crystal & symmetry & case & method & remark & mean density of states in a window of roughly ±0.2 eV centred on E$_F$ [states/eV per atom] \\
\hline
Ni$_2$TlS$_2$ (1 0 1) & I4/mmm, no. 139 & 10.7 Å film & r2SCAN & - & 0.855 \\
CaPd$_2$As$_2$ (1 0 0) & I4/mmm, no. 139 & 4.3 Å film & r2SCAN & - & 0.405 \\
Al$_2$Cu (10$\bar{1}$0) & P$\bar{3}$m1, no. 164 & 12.5 Å film & PBE & - & 0.353 \\
TaOs$_2$Al (1 1 0) & Fm$\bar{3}$m, no. 225 & 8.7 Å film & PBEsol & - & 0.604 \\
HfTaSe$_4$ & P2/m, no. 10 & 2D sheet, 1 layer & rev-vdW-DF2 & - & 0.362 \\
copper (Cu) & - & slab cut parallel to the (001) plane, about 11 Å thick, with Au for the outermost Cu & LDA & - & 0.299 \\
HfCuGe & I4/mmm & (001) surface, 6.7 Å film & revPBE & - & 0.347 \\
nickel monogermanide (NiGe) & - & slab cut parallel to the (001) plane, about 9 Å thick & r2SCAN & doubtful & 0.455 \\
β-gallium monotelluride & - & - & PBE+D3(BJ) & doubtful & 0.015 \\
Au & - & (311) film, about 9 Å thick, with Ag for the outermost Au & LDA & - & 0.320 \\
Cu2STe & P4mm & sheet, 4 layers & LDA & - & 0.609 \\
WC-type niobium(III) nitride (11$\bar{2}$0) & - & 10.3 Å film & PBE & - & 0.468 \\